First-principles data

With r²SCAN, initial state alone, we obtain for Pd$_{2}$Bi [P6$_{3}$/mmc] (element: Bi) a mean initial-state Bi 4f7/2 core-level binding energy of 157.19 eV and a range of initial-state Bi 4f7/2 binding energies across sites of 0.00 eV.